Relaxed structures from a DFT study of Se on Si's site next to interstitial Ni in Si (Fd-3m)

They can include metastable forms and reference structures, such as a clean host or a free molecule. Learned potentials proposed many of the starting structures, and made any amorphous part.

A periodic cell (NiSeSi215), relaxed in HSE06:
217
Lattice="16.3327 0 0 0 0 16.3327 0 -16.3327 0" pbc="T T T"
Si 0.679 -15.65 0.684
Si 6.123 -15.651 0.68
Si 11.569 -15.651 0.681
Si 3.404 -12.929 0.68
Si 8.846 -12.93 0.682
Si 14.29 -12.931 0.681
Si 0.682 -10.211 0.679
Si 6.123 -10.228 0.657
Si 11.568 -10.208 0.682
Si 3.333 -7.512 0.655
Si 8.866 -7.485 0.658
Si 14.289 -7.485 0.68
Si 0.657 -4.755 0.67
Si 11.567 -4.766 0.681
Si 6.151 -4.695 0.655
Si 3.394 -2.019 0.671
Si 8.849 -2.043 0.679
Si 14.289 -2.04 0.684
Ni 5.151 -6.513 1.664
Si 4.763 -14.29 2.043
Si 10.207 -14.292 2.042
Si 15.652 -14.289 2.044
Si 2.046 -11.563 2.044
Si 7.481 -11.567 2.039
Si 12.93 -11.569 2.041
Si 4.753 -8.887 1.999
Si 10.206 -8.842 2.039
Si 15.653 -8.847 2.038
Si 1.995 -6.144 2.01
Si 7.525 -6.115 1.999
Si 12.928 -6.125 2.043
Si 4.782 -3.357 2.011
Si 10.201 -3.408 2.044
Si 15.648 -3.401 2.048
Si 2.039 -0.677 2.048
Si 7.485 -0.682 2.038
Si 12.927 -0.681 2.044
Si 6.273 -7.635 3.274
Si 3.335 -4.697 3.251
Si 8.845 -15.653 3.401
Si 14.295 -15.657 3.403
Si 3.401 -15.648 3.406
Si 0.682 -12.927 3.402
Si 6.123 -12.927 3.403
Si 11.572 -12.934 3.402
Si 3.402 -10.194 3.404
Si 8.848 -10.21 3.398
Si 14.291 -10.206 3.401
Si 0.666 -7.481 3.409
Si 11.566 -7.484 3.403
Si 8.832 -4.764 3.404
Si 14.286 -4.762 3.406
Si 0.693 -2.054 3.407
Si 6.119 -2.027 3.41
Si 11.565 -2.044 3.402
Si 2.04 -14.288 4.766
Si 7.483 -14.29 4.763
Si 12.933 -14.295 4.763
Si 4.759 -11.565 4.763
Si 10.212 -11.573 4.762
Si 15.653 -11.566 4.763
Si 7.508 -8.869 4.799
Si 2.038 -8.837 4.76
Si 12.929 -8.845 4.763
Se 4.77 -6.131 4.835
Si 10.204 -6.12 4.763
Si 15.643 -6.121 4.772
Si 2.06 -3.422 4.766
Si 7.476 -3.4 4.76
Si 12.926 -3.402 4.766
Si 4.76 -0.672 4.772
Si 10.205 -0.682 4.763
Si 15.657 -0.686 4.764
Si 0.68 -15.652 6.125
Si 11.568 -15.654 6.123
Si 6.124 -15.647 6.13
Si 3.403 -12.929 6.126
Si 8.848 -12.932 6.123
Si 14.292 -12.93 6.123
Si 0.684 -10.202 6.127
Si 6.121 -10.218 6.136
Si 11.57 -10.209 6.123
Si 8.857 -7.483 6.136
Si 14.286 -7.486 6.129
Si 0.68 -4.762 6.127
Si 11.567 -4.764 6.126
Si 3.4 -2.041 6.127
Si 8.841 -2.045 6.128
Si 14.29 -2.041 6.125
Si 3.311 -7.563 6.262
Si 6.201 -4.672 6.262
Si 4.762 -14.289 7.489
Si 10.208 -14.292 7.484
Si 15.651 -14.291 7.485
Si 2.044 -11.566 7.486
Si 7.488 -11.575 7.491
Si 12.93 -11.57 7.484
Si 4.781 -8.865 7.518
Si 10.214 -8.849 7.491
Si 15.652 -8.844 7.487
Si 2.014 -6.102 7.525
Si 7.504 -6.142 7.518
Si 12.928 -6.124 7.489
Si 4.74 -3.376 7.525
Si 10.205 -3.405 7.486
Si 15.652 -3.4 7.486
Si 2.039 -0.681 7.486
Si 7.482 -0.681 7.487
Si 12.93 -0.68 7.485
Si 3.402 -15.654 8.847
Si 8.847 -15.652 8.846
Si 14.29 -15.652 8.847
Si 0.68 -12.93 8.845
Si 11.57 -12.932 8.845
Si 8.849 -10.21 8.847
Si 14.291 -10.209 8.846
Si 14.293 -4.764 8.846
Si 0.679 -2.041 8.848
Si 11.568 -2.042 8.845
Si 6.125 -12.933 8.85
Si 3.4 -10.216 8.86
Si 0.669 -7.488 8.863
Si 6.129 -7.491 8.868
Si 11.571 -7.486 8.85
Si 3.395 -4.757 8.871
Si 8.854 -4.761 8.861
Si 6.126 -2.03 8.863
Si 2.04 -14.294 10.204
Si 7.487 -14.292 10.208
Si 12.93 -14.292 10.208
Si 4.766 -11.577 10.215
Si 10.21 -11.572 10.207
Si 15.652 -11.57 10.206
Si 7.493 -8.855 10.217
Si 2.041 -8.845 10.214
Si 12.93 -8.849 10.208
Si 4.763 -6.124 10.219
Si 10.215 -6.127 10.216
Si 15.645 -6.122 10.219
Si 2.034 -3.395 10.223
Si 7.484 -3.403 10.214
Si 12.933 -3.402 10.204
Si 4.761 -0.674 10.219
Si 10.208 -0.681 10.206
Si 15.651 -0.679 10.208
Si 0.68 -15.652 11.569
Si 11.569 -15.653 11.569
Si 6.126 -15.649 11.569
Si 3.402 -12.939 11.566
Si 8.849 -12.932 11.568
Si 14.291 -12.931 11.569
Si 0.679 -10.211 11.569
Si 6.128 -10.214 11.572
Si 11.57 -10.211 11.568
Si 3.401 -7.486 11.577
Si 8.853 -7.489 11.572
Si 14.288 -7.488 11.568
Si 0.678 -4.763 11.579
Si 6.124 -4.763 11.577
Si 11.577 -4.764 11.566
Si 3.402 -2.039 11.579
Si 8.849 -2.04 11.569
Si 14.291 -2.041 11.569
Si 4.764 -14.295 12.924
Si 10.209 -14.292 12.931
Si 15.652 -14.292 12.931
Si 2.04 -11.579 12.922
Si 7.489 -11.573 12.931
Si 12.93 -11.57 12.931
Si 10.211 -8.851 12.931
Si 4.769 -8.849 12.927
Si 15.647 -8.85 12.926
Si 2.045 -6.121 12.938
Si 7.487 -6.131 12.927
Si 12.933 -6.126 12.924
Si 4.759 -3.406 12.938
Si 10.217 -3.401 12.922
Si 15.648 -3.401 12.934
Si 2.04 -0.677 12.934
Si 7.488 -0.676 12.926
Si 12.93 -0.681 12.931
Si 8.849 -15.653 14.292
Si 14.29 -15.652 14.292
Si 3.403 -15.646 14.287
Si 0.681 -12.933 14.292
Si 6.128 -12.944 14.28
Si 11.568 -12.929 14.292
Si 3.413 -10.227 14.271
Si 8.846 -10.207 14.292
Si 14.291 -10.211 14.292
Si 0.674 -7.487 14.281
Si 6.126 -7.488 14.288
Si 11.582 -7.49 14.28
Si 3.398 -4.76 14.311
Si 8.865 -4.774 14.271
Si 14.284 -4.765 14.287
Si 0.677 -2.038 14.293
Si 6.125 -2.035 14.281
Si 11.571 -2.042 14.292
Si 4.768 -11.589 15.633
Si 2.031 -8.878 15.611
Si 4.768 -6.129 15.644
Si 10.228 -6.13 15.634
Si 15.642 -6.128 15.641
Si 7.517 -3.392 15.611
Si 4.766 -0.671 15.642
Si 2.043 -14.291 15.655
Si 7.487 -14.293 15.653
Si 12.929 -14.291 15.653
Si 10.206 -11.568 15.654
Si 15.651 -11.573 15.652
Si 7.484 -8.845 15.652
Si 12.932 -8.849 15.653
Si 2.035 -3.396 15.66
Si 12.929 -3.404 15.656
Si 10.211 -0.68 15.652
Si 15.65 -0.679 15.656

A periodic cell (NiSeSi215, charge +1, net moment 1 μB), relaxed in HSE06:
217
Lattice="16.3327 0 0 0 0 16.3327 0 -16.3327 0" pbc="T T T"
Si 6.121 -15.65 0.683
Si 0.68 -15.621 0.697
Si 11.573 -15.633 0.677
Si 3.405 -12.928 0.683
Si 8.841 -12.924 0.683
Si 14.291 -12.909 0.69
Si 0.685 -10.211 0.681
Si 6.117 -10.213 0.684
Si 11.564 -10.208 0.686
Si 3.406 -7.488 0.679
Si 8.826 -7.506 0.689
Si 14.292 -7.507 0.684
Si 0.698 -4.772 0.669
Si 6.121 -4.764 0.682
Si 3.404 -2.038 0.681
Si 8.832 -2.04 0.68
Si 11.445 -4.914 0.805
Si 14.41 -1.902 0.797
Si 4.761 -14.291 2.044
Si 10.204 -14.28 2.045
Si 2.044 -11.569 2.044
Si 7.481 -11.569 2.046
Si 10.203 -8.852 2.047
Si 15.658 -8.857 2.048
Si 4.763 -8.847 2.044
Si 2.047 -6.13 2.044
Si 7.481 -6.124 2.042
Si 4.763 -3.4 2.042
Si 15.666 -3.436 2.041
Si 2.036 -0.678 2.037
Si 7.481 -0.676 2.046
Si 15.641 -14.275 2.052
Si 12.926 -11.56 2.051
Si 12.947 -6.166 2.075
Si 10.192 -3.383 2.058
Si 12.909 -0.644 2.078
Si 3.399 -15.653 3.403
Si 8.847 -15.649 3.402
Si 14.293 -15.631 3.426
Si 0.683 -12.925 3.409
Si 6.122 -12.931 3.405
Si 11.566 -12.924 3.408
Si 3.403 -10.208 3.404
Si 8.841 -10.211 3.408
Si 14.291 -10.209 3.411
Si 0.682 -7.488 3.402
Si 6.123 -7.486 3.405
Si 11.56 -7.506 3.423
Si 3.404 -4.763 3.402
Si 8.841 -4.768 3.409
Si 14.287 -4.767 3.411
Si 0.677 -2.039 3.398
Si 6.123 -2.041 3.404
Si 11.569 -2.04 3.417
Si 2.041 -14.291 4.765
Si 7.485 -14.291 4.765
Si 12.924 -14.277 4.779
Si 4.763 -11.569 4.765
Si 10.204 -11.569 4.769
Si 15.653 -11.567 4.77
Si 12.931 -8.858 4.778
Si 2.043 -8.847 4.765
Si 7.484 -8.846 4.766
Si 4.763 -6.124 4.765
Si 10.208 -6.124 4.768
Si 15.656 -6.129 4.765
Si 2.041 -3.403 4.761
Si 7.481 -3.401 4.768
Si 12.931 -3.403 4.771
Si 4.763 -0.68 4.763
Si 10.203 -0.676 4.768
Si 15.65 -0.681 4.765
Si 0.681 -15.653 6.125
Si 6.125 -15.652 6.124
Si 11.567 -15.65 6.129
Si 3.403 -12.93 6.125
Si 8.845 -12.931 6.127
Si 14.292 -12.925 6.132
Si 0.682 -10.206 6.127
Si 6.124 -10.208 6.126
Si 11.566 -10.213 6.132
Si 3.403 -7.486 6.125
Si 8.845 -7.486 6.127
Si 14.292 -7.487 6.125
Si 0.683 -4.765 6.122
Si 6.122 -4.765 6.127
Si 11.568 -4.764 6.129
Si 3.404 -2.042 6.121
Si 8.845 -2.041 6.126
Si 14.292 -2.04 6.128
Si 4.766 -14.29 7.484
Si 10.205 -14.291 7.489
Si 15.652 -14.292 7.486
Si 2.043 -11.569 7.485
Si 7.485 -11.569 7.486
Si 12.929 -11.569 7.49
Si 4.764 -8.847 7.486
Si 10.206 -8.847 7.486
Si 15.654 -8.845 7.486
Si 2.043 -6.125 7.485
Si 7.485 -6.124 7.487
Si 12.931 -6.127 7.483
Si 4.763 -3.402 7.487
Si 10.207 -3.4 7.487
Si 15.656 -3.404 7.482
Si 2.047 -0.68 7.481
Si 7.487 -0.68 7.486
Si 12.93 -0.679 7.486
Si 3.407 -15.653 8.842
Si 14.29 -15.651 8.846
Si 0.683 -12.931 8.844
Si 6.125 -12.93 8.847
Si 11.567 -12.928 8.845
Si 3.403 -10.209 8.846
Si 8.845 -10.208 8.846
Si 14.293 -10.209 8.842
Si 0.683 -7.485 8.846
Si 6.124 -7.486 8.846
Si 11.57 -7.488 8.843
Si 3.403 -4.765 8.847
Si 8.847 -4.763 8.846
Si 14.296 -4.769 8.838
Si 0.689 -2.044 8.837
Si 6.128 -2.042 8.845
Si 11.568 -2.038 8.846
Si 8.847 -15.653 8.851
Si 2.048 -14.29 10.201
Si 7.485 -14.291 10.209
Si 12.93 -14.283 10.203
Si 4.764 -11.569 10.207
Si 10.206 -11.569 10.206
Si 15.656 -11.567 10.202
Si 12.928 -8.855 10.199
Si 2.044 -8.846 10.206
Si 7.484 -8.847 10.207
Si 4.765 -6.125 10.207
Si 10.206 -6.13 10.202
Si 15.653 -6.125 10.206
Si 2.043 -3.402 10.207
Si 7.489 -3.403 10.208
Si 12.934 -3.407 10.191
Si 4.769 -0.68 10.203
Si 10.213 -0.678 10.214
Si 15.663 -0.681 10.192
Si 14.3 -2.045 11.539
Si 0.693 -15.661 11.556
Si 6.125 -15.653 11.569
Si 11.553 -15.621 11.569
Si 3.406 -12.931 11.567
Si 8.841 -12.925 11.567
Si 14.292 -12.923 11.561
Si 0.685 -10.211 11.564
Si 6.123 -10.206 11.567
Si 11.569 -10.211 11.564
Si 3.403 -7.485 11.566
Si 8.847 -7.488 11.567
Si 14.3 -7.504 11.554
Si 0.679 -4.766 11.57
Si 6.127 -4.765 11.567
Si 11.581 -4.772 11.552
Si 3.412 -2.044 11.561
Si 8.851 -2.039 11.573
Si 4.764 -14.292 12.93
Si 10.198 -14.275 12.941
Si 15.681 -14.275 12.901
Si 2.048 -11.567 12.927
Si 7.48 -11.567 12.929
Si 12.931 -11.567 12.927
Si 10.202 -8.857 12.925
Si 15.655 -8.855 12.927
Si 4.764 -8.845 12.928
Si 12.912 -6.164 12.903
Si 2.044 -6.125 12.93
Si 7.485 -6.129 12.927
Si 4.768 -3.404 12.927
Si 10.209 -3.436 12.916
Si 15.656 -3.381 12.926
Si 2.058 -0.681 12.919
Si 7.485 -0.681 12.932
Si 12.97 -0.643 12.867
Si 14.384 -4.892 14.199
Si 11.452 -1.902 14.172
Si 3.404 -15.651 14.293
Si 8.823 -15.631 14.29
Si 14.303 -15.577 14.28
Si 0.689 -12.923 14.29
Si 6.117 -12.925 14.29
Si 11.56 -12.909 14.291
Si 3.408 -10.209 14.289
Si 8.839 -10.209 14.291
Si 14.293 -10.211 14.289
Si 0.696 -7.504 14.283
Si 6.124 -7.487 14.291
Si 11.566 -7.507 14.29
Si 3.411 -4.769 14.287
Si 8.839 -4.767 14.295
Si 0.711 -2.045 14.283
Si 6.122 -2.04 14.29
Ni 13.418 -1.211 15.164
Si 10.174 -6.166 15.635
Si 2.058 -3.407 15.648
Si 15.715 -0.643 15.612
Si 2.046 -14.283 15.652
Si 7.471 -14.277 15.659
Si 12.926 -14.252 15.656
Si 4.76 -11.569 15.653
Si 10.199 -11.56 15.656
Si 15.656 -11.567 15.651
Si 2.051 -8.855 15.654
Si 7.472 -8.858 15.651
Si 12.929 -8.859 15.653
Si 15.68 -6.164 15.67
Si 4.766 -6.127 15.652
Se 12.929 -3.544 15.653
Si 7.479 -3.403 15.651
Si 4.764 -0.679 15.653
Si 10.172 -0.644 15.673

A periodic cell (NiSeSi215, charge +2), relaxed in HSE06:
217
Lattice="16.3327 0 0 0 0 16.3327 0 -16.3327 0" pbc="T T T"
Si 0.681 -15.617 0.707
Si 6.118 -15.647 0.683
Si 11.572 -15.63 0.678
Si 3.404 -12.927 0.684
Si 8.843 -12.925 0.683
Si 14.292 -12.909 0.69
Si 0.685 -10.21 0.68
Si 6.123 -10.209 0.683
Si 11.563 -10.209 0.687
Si 3.408 -7.49 0.679
Si 8.833 -7.497 0.694
Si 14.291 -7.511 0.68
Si 0.71 -4.773 0.669
Si 6.118 -4.764 0.682
Si 3.407 -2.036 0.683
Si 8.82 -2.037 0.678
Si 11.457 -4.874 0.793
Si 14.42 -1.918 0.815
Si 4.761 -14.288 2.045
Si 10.201 -14.282 2.048
Si 2.044 -11.567 2.044
Si 7.482 -11.568 2.045
Si 10.203 -8.852 2.046
Si 15.659 -8.856 2.049
Si 4.766 -8.848 2.044
Si 2.052 -6.134 2.047
Si 7.478 -6.123 2.042
Si 4.763 -3.4 2.044
Si 2.04 -0.677 2.039
Si 7.476 -0.671 2.05
Si 15.642 -14.268 2.056
Si 12.925 -11.561 2.051
Si 12.959 -6.154 2.069
Si 15.683 -3.45 2.056
Si 10.186 -3.36 2.064
Si 12.905 -0.643 2.083
Si 3.401 -15.649 3.405
Si 8.844 -15.648 3.405
Si 14.3 -15.629 3.428
Si 0.685 -12.921 3.412
Si 6.123 -12.929 3.405
Si 11.567 -12.925 3.407
Si 3.405 -10.207 3.405
Si 8.841 -10.21 3.408
Si 14.292 -10.208 3.409
Si 0.684 -7.489 3.404
Si 6.123 -7.486 3.406
Si 11.555 -7.497 3.416
Si 3.406 -4.763 3.403
Si 8.841 -4.773 3.409
Si 14.29 -4.765 3.423
Si 0.684 -2.034 3.406
Si 6.122 -2.04 3.405
Si 11.572 -2.037 3.43
Si 2.042 -14.289 4.766
Si 7.484 -14.288 4.766
Si 12.922 -14.278 4.778
Si 4.764 -11.568 4.766
Si 10.204 -11.568 4.768
Si 15.653 -11.565 4.771
Si 12.934 -8.85 4.77
Si 2.045 -8.848 4.766
Si 7.484 -8.846 4.766
Si 4.764 -6.124 4.765
Si 10.207 -6.123 4.771
Si 15.66 -6.133 4.77
Si 2.045 -3.405 4.763
Si 7.484 -3.397 4.766
Si 12.932 -3.402 4.779
Si 4.763 -0.678 4.764
Si 10.2 -0.671 4.774
Si 15.653 -0.68 4.77
Si 0.683 -15.65 6.127
Si 6.125 -15.65 6.125
Si 11.567 -15.647 6.131
Si 3.404 -12.929 6.126
Si 8.844 -12.929 6.127
Si 14.294 -12.925 6.131
Si 0.684 -10.206 6.128
Si 6.124 -10.208 6.126
Si 11.566 -10.209 6.126
Si 3.405 -7.486 6.125
Si 8.844 -7.486 6.127
Si 14.293 -7.489 6.127
Si 0.685 -4.765 6.124
Si 6.125 -4.764 6.125
Si 11.568 -4.764 6.132
Si 3.405 -2.04 6.122
Si 8.845 -2.04 6.128
Si 14.294 -2.038 6.131
Si 4.765 -14.289 7.484
Si 10.204 -14.288 7.489
Si 15.653 -14.29 7.487
Si 2.043 -11.569 7.486
Si 7.484 -11.568 7.486
Si 12.93 -11.567 7.488
Si 4.764 -8.847 7.486
Si 10.206 -8.848 7.484
Si 15.655 -8.847 7.488
Si 2.045 -6.126 7.485
Si 7.484 -6.124 7.486
Si 12.931 -6.129 7.483
Si 4.764 -3.402 7.486
Si 10.206 -3.4 7.487
Si 15.658 -3.404 7.482
Si 2.048 -0.679 7.482
Si 7.486 -0.678 7.487
Si 12.93 -0.677 7.486
Si 3.407 -15.652 8.843
Si 14.29 -15.65 8.845
Si 8.845 -15.649 8.849
Si 0.683 -12.931 8.845
Si 6.124 -12.929 8.846
Si 11.566 -12.927 8.846
Si 3.404 -10.209 8.845
Si 8.845 -10.207 8.845
Si 14.294 -10.21 8.846
Si 0.686 -7.487 8.845
Si 6.125 -7.486 8.845
Si 11.57 -7.49 8.841
Si 3.403 -4.766 8.847
Si 8.846 -4.763 8.844
Si 14.297 -4.77 8.835
Si 0.689 -2.045 8.837
Si 6.127 -2.04 8.845
Si 11.567 -2.036 8.843
Si 2.048 -14.289 10.201
Si 7.483 -14.289 10.208
Si 12.932 -14.285 10.205
Si 4.764 -11.569 10.206
Si 10.206 -11.567 10.205
Si 15.656 -11.571 10.205
Si 12.927 -8.854 10.2
Si 2.044 -8.848 10.205
Si 7.484 -8.848 10.205
Si 4.765 -6.126 10.205
Si 10.203 -6.134 10.197
Si 15.654 -6.126 10.201
Si 2.043 -3.401 10.207
Si 7.486 -3.405 10.205
Si 12.934 -3.407 10.184
Si 4.768 -0.679 10.202
Si 10.211 -0.677 10.21
Si 15.666 -0.679 10.189
Si 11.581 -4.773 11.54
Si 14.299 -2.047 11.531
Si 0.694 -15.662 11.556
Si 6.122 -15.65 11.566
Si 11.542 -15.617 11.569
Si 3.405 -12.931 11.567
Si 8.838 -12.921 11.564
Si 14.292 -12.928 11.566
Si 0.686 -10.213 11.563
Si 6.122 -10.206 11.566
Si 11.569 -10.21 11.565
Si 3.405 -7.487 11.564
Si 8.846 -7.489 11.565
Si 14.306 -7.504 11.553
Si 0.683 -4.773 11.567
Si 6.126 -4.765 11.565
Si 3.413 -2.045 11.56
Si 8.844 -2.034 11.565
Si 4.763 -14.29 12.93
Si 10.194 -14.268 12.941
Si 15.678 -14.287 12.905
Si 2.045 -11.571 12.926
Si 7.479 -11.565 12.929
Si 12.932 -11.567 12.926
Si 10.201 -8.856 12.923
Si 15.657 -8.858 12.926
Si 4.762 -8.847 12.928
Si 12.906 -6.165 12.898
Si 2.048 -6.126 12.928
Si 7.48 -6.133 12.923
Si 4.768 -3.404 12.925
Si 10.194 -3.45 12.899
Si 15.662 -3.372 12.92
Si 2.061 -0.679 12.917
Si 7.48 -0.68 12.929
Si 12.965 -0.65 12.867
Si 14.385 -4.887 14.197
Si 11.435 -1.918 14.163
Si 3.404 -15.65 14.293
Si 8.822 -15.629 14.282
Si 14.291 -15.592 14.291
Si 0.684 -12.928 14.291
Si 6.119 -12.925 14.289
Si 11.56 -12.909 14.291
Si 3.404 -10.21 14.288
Si 8.841 -10.208 14.291
Si 14.295 -10.213 14.288
Si 0.697 -7.504 14.276
Si 6.122 -7.489 14.29
Si 11.569 -7.511 14.291
Si 3.415 -4.77 14.285
Si 8.827 -4.765 14.293
Si 0.719 -2.047 14.284
Si 6.119 -2.038 14.288
Ni 13.431 -1.354 15.152
Si 7.48 -8.85 15.649
Si 10.181 -6.154 15.624
Se 12.938 -3.55 15.644
Si 2.066 -3.407 15.649
Si 15.716 -0.65 15.617
Si 2.045 -14.285 15.651
Si 7.472 -14.278 15.66
Si 12.924 -14.253 15.659
Si 4.762 -11.567 15.653
Si 10.199 -11.561 15.657
Si 15.656 -11.567 15.651
Si 2.049 -8.854 15.655
Si 12.93 -8.864 15.653
Si 15.684 -6.164 15.677
Si 4.767 -6.129 15.651
Si 7.471 -3.402 15.65
Si 4.764 -0.677 15.653
Si 10.167 -0.643 15.678

A periodic cell (NiSeSi215), relaxed in HSE06:
217
Lattice="16.3327 0 0 0 0 16.3327 0 -16.3327 0" pbc="T T T"
Si 6.124 -15.653 0.681
Si 0.683 -15.622 0.687
Si 11.575 -15.639 0.675
Si 3.409 -12.928 0.682
Si 8.84 -12.923 0.683
Si 14.291 -12.911 0.69
Si 0.688 -10.214 0.682
Si 6.113 -10.217 0.683
Si 11.564 -10.21 0.686
Si 3.405 -7.486 0.679
Si 8.818 -7.517 0.686
Si 14.295 -7.51 0.689
Si 0.686 -4.771 0.67
Si 6.125 -4.764 0.68
Si 3.401 -2.04 0.68
Si 8.848 -2.043 0.679
Si 11.449 -4.963 0.801
Si 14.395 -1.879 0.774
Si 4.763 -14.295 2.043
Si 10.209 -14.277 2.04
Si 15.642 -14.281 2.049
Si 2.045 -11.573 2.044
Si 7.479 -11.569 2.045
Si 10.202 -8.853 2.047
Si 15.659 -8.862 2.049
Si 4.762 -8.846 2.043
Si 2.043 -6.126 2.04
Si 7.484 -6.126 2.04
Si 4.764 -3.401 2.04
Si 10.209 -3.405 2.041
Si 15.645 -3.417 2.019
Si 2.031 -0.679 2.034
Si 7.49 -0.681 2.042
Si 12.927 -11.561 2.051
Si 12.942 -6.185 2.085
Si 12.917 -0.641 2.074
Si 3.398 -15.657 3.4
Si 8.853 -15.649 3.397
Si 14.287 -15.631 3.427
Si 0.681 -12.929 3.407
Si 6.123 -12.934 3.404
Si 11.566 -12.923 3.409
Si 3.403 -10.208 3.404
Si 8.842 -10.212 3.408
Si 14.292 -10.211 3.414
Si 0.681 -7.487 3.401
Si 6.123 -7.485 3.404
Si 11.564 -7.517 3.431
Si 3.403 -4.763 3.401
Si 8.848 -4.766 3.402
Si 14.287 -4.768 3.397
Si 0.667 -2.045 3.388
Si 6.127 -2.042 3.402
Si 11.571 -2.043 3.402
Si 2.041 -14.294 4.763
Si 7.488 -14.293 4.762
Si 12.926 -14.274 4.781
Si 4.764 -11.57 4.764
Si 10.205 -11.569 4.77
Si 15.654 -11.57 4.77
Si 12.931 -8.865 4.785
Si 2.042 -8.846 4.764
Si 7.484 -8.845 4.765
Si 4.762 -6.124 4.764
Si 10.209 -6.126 4.766
Si 15.652 -6.124 4.759
Si 2.037 -3.401 4.756
Si 7.485 -3.404 4.765
Si 12.931 -3.404 4.763
Si 4.765 -0.681 4.761
Si 10.208 -0.681 4.76
Si 15.648 -0.683 4.759
Si 0.68 -15.656 6.122
Si 6.128 -15.654 6.122
Si 11.568 -15.653 6.125
Si 3.403 -12.931 6.123
Si 8.846 -12.934 6.127
Si 14.292 -12.924 6.135
Si 0.682 -10.205 6.126
Si 6.125 -10.209 6.125
Si 11.566 -10.217 6.137
Si 3.403 -7.486 6.125
Si 8.846 -7.485 6.127
Si 14.291 -7.484 6.123
Si 0.681 -4.764 6.12
Si 6.123 -4.764 6.127
Si 11.57 -4.764 6.125
Si 3.404 -2.043 6.119
Si 8.848 -2.042 6.123
Si 14.291 -2.042 6.124
Si 4.768 -14.291 7.482
Si 10.207 -14.295 7.487
Si 15.652 -14.294 7.486
Si 2.043 -11.569 7.484
Si 7.486 -11.57 7.486
Si 12.93 -11.569 7.49
Si 4.764 -8.847 7.486
Si 10.207 -8.846 7.488
Si 15.654 -8.841 7.484
Si 2.042 -6.123 7.485
Si 7.486 -6.124 7.488
Si 12.931 -6.125 7.484
Si 4.762 -3.402 7.488
Si 10.21 -3.401 7.486
Si 15.654 -3.404 7.482
Si 2.046 -0.682 7.481
Si 7.489 -0.681 7.485
Si 12.93 -0.681 7.486
Si 3.409 -15.654 8.841
Si 14.29 -15.652 8.847
Si 0.683 -12.932 8.843
Si 6.127 -12.931 8.847
Si 11.568 -12.928 8.841
Si 3.403 -10.208 8.847
Si 8.846 -10.208 8.847
Si 14.293 -10.207 8.837
Si 0.682 -7.482 8.848
Si 6.125 -7.486 8.847
Si 11.57 -7.486 8.845
Si 3.401 -4.763 8.849
Si 8.849 -4.763 8.847
Si 14.294 -4.767 8.843
Si 0.687 -2.044 8.84
Si 6.13 -2.043 8.846
Si 11.57 -2.04 8.849
Si 8.85 -15.657 8.852
Si 2.05 -14.291 10.2
Si 7.487 -14.294 10.209
Si 12.929 -14.278 10.199
Si 4.766 -11.569 10.207
Si 10.206 -11.573 10.204
Si 15.657 -11.562 10.197
Si 12.928 -8.859 10.196
Si 2.044 -8.844 10.206
Si 7.486 -8.846 10.207
Si 4.765 -6.123 10.208
Si 10.21 -6.126 10.207
Si 15.651 -6.124 10.211
Si 2.038 -3.404 10.212
Si 7.493 -3.401 10.212
Si 12.935 -3.405 10.201
Si 4.769 -0.682 10.204
Si 10.216 -0.679 10.219
Si 15.66 -0.683 10.197
Si 0.695 -15.66 11.555
Si 6.128 -15.656 11.57
Si 11.563 -15.622 11.567
Si 3.407 -12.932 11.567
Si 8.843 -12.929 11.568
Si 14.293 -12.916 11.553
Si 0.686 -10.209 11.564
Si 6.124 -10.205 11.568
Si 11.568 -10.214 11.562
Si 3.402 -7.482 11.568
Si 8.849 -7.487 11.569
Si 14.295 -7.507 11.553
Si 0.668 -4.76 11.582
Si 6.129 -4.764 11.569
Si 11.58 -4.771 11.564
Si 3.41 -2.044 11.563
Si 8.862 -2.045 11.583
Si 14.298 -2.041 11.553
Si 4.764 -14.294 12.93
Si 10.201 -14.281 12.94
Si 15.691 -14.257 12.891
Si 2.053 -11.562 12.926
Si 7.479 -11.57 12.928
Si 12.931 -11.567 12.926
Si 10.201 -8.862 12.924
Si 15.655 -8.854 12.927
Si 4.766 -8.841 12.929
Si 12.914 -6.172 12.902
Si 2.039 -6.124 12.932
Si 7.491 -6.124 12.93
Si 4.768 -3.404 12.928
Si 10.231 -3.417 12.938
Si 15.636 -3.392 12.947
Si 2.053 -0.683 12.922
Si 7.491 -0.683 12.934
Si 12.972 -0.629 12.871
Si 14.369 -4.918 14.214
Si 11.475 -1.878 14.187
Si 3.402 -15.652 14.293
Si 8.823 -15.63 14.296
Si 14.319 -15.551 14.264
Si 0.697 -12.916 14.289
Si 6.115 -12.924 14.29
Si 11.56 -12.911 14.291
Si 3.413 -10.207 14.289
Si 8.836 -10.211 14.29
Si 14.293 -10.212 14.289
Si 0.697 -7.508 14.288
Si 6.126 -7.484 14.291
Si 11.561 -7.51 14.287
Si 3.407 -4.767 14.289
Si 8.853 -4.767 14.296
Si 0.697 -2.041 14.285
Si 6.126 -2.042 14.291
Ni 13.4 -1.074 15.182
Si 10.165 -6.185 15.64
Si 2.049 -3.405 15.648
Si 15.711 -0.629 15.611
Si 2.051 -14.279 15.653
Si 7.469 -14.274 15.657
Si 12.929 -14.253 15.653
Si 4.76 -11.569 15.653
Si 10.198 -11.561 15.655
Si 15.656 -11.567 15.651
Si 2.054 -8.859 15.654
Si 7.464 -8.865 15.652
Si 12.929 -8.858 15.654
Si 15.68 -6.173 15.669
Si 4.766 -6.125 15.651
Se 12.907 -3.603 15.676
Si 7.487 -3.404 15.651
Si 4.764 -0.681 15.652
Si 10.175 -0.641 15.666
